First-principles data

DFT-PBEsol predicts that BaNaOH (P4/nmm) has a ΔH_f of -1.4 eV/atom. DFT-PBEsol gives Zn5Be2S4Se3 (R3m) a ΔH_f of -0.8 eV/atom. DFT-PBEsol gives CuMn2Zr3 (Cmmm) a ΔH_f of -0.1 eV/atom. SevenNet-0 (machine-learned potential) predicts that Ta3NaRb2S9 (P-3m1) has a ΔH_f of -0.9 eV/atom.